DFT results

Compound; Symmetry; Case; measured; Functional; VBM depth below vacuum [eV]
α-cristobalite SiO2; P41212; (001) surface, 5.3 Å film; SiO2 (amorphous): ionisation energy = 9.4 eV; PBE+D3(BJ); 7.72
CaCd2As2 (11-20) surface; P-3m1, trigonal; film thickness 8.7 Å; -; r2SCAN; 4.39
w-BN; P63mc; (10-10) surface, 4.4 Å film; -; PBEsol; 5.82
Sb2S3; C2/m; sheet, 1 layer; -; PBE+D3(BJ); 6.09
zirconium titanate (ZrTiO4); P21212, orthorhombic; (010) surface plane, film thickness 10.3 Å; -; revPBE; 6.60
GeSi2N4 (100) surface; P21/m, monoclinic; film thickness 13.5 Å; -; PBE; 6.82
α-lanthanum(III) sulfide (010) surface; -; film thickness 6.1 Å; -; PBEsol+D3; 4.74
Si3GeC2 (010) surface; Cc, monoclinic; film thickness 10.1 Å; -; PBE; 4.78
HfSnO4 (100) surface; Cmmm, orthorhombic; film thickness 13.6 Å; -; HSE06@PBE; 8.77
galena (PbS); Fm-3m; (001) surface, 8.9 Å film; PbS (Fm-3m): ionisation energy = 5 eV (photoemission threshold); PW91; 4.38
GeSiO4; I41md; (110) surface, 6.5 Å film; -; HSE06@PBE; 9.84
hafnium silicon selenide (HfSiSe); P4/nmm, tetragonal; (100) surface plane, film thickness 3.6 Å; -; PBEsol; 4.87
Al6P2As3Sb (010) surface; Cm, monoclinic; film thickness 12.1 Å; -; PBE; 5.25
InGaSb2; P3m1; (11-20) surface, 6.7 Å film; -; AM05; 4.75
Tl3Br2I; P-6m2; (11-20) surface, 9.1 Å film; -; PBEsol; 5.14
chalcopyrite AgGaS2; I-42d; (110) surface, 10.0 Å film; -; HSE06@PBE; 6.77